Simulation summary

A Ga atom (bonded to 4 O at 1.84 to 1.87 Å) (the highest in coupling of 3 such) in non-crystalline InGaZnO$_4$ (undefected host, quenched structure no. 8) was studied in HSE06 on r²SCAN geometries (remark: such values missed their lab check; a learned potential made the glass), where its quadrupole coupling C_Q of ⁷¹Ga equals 11.5 MHz.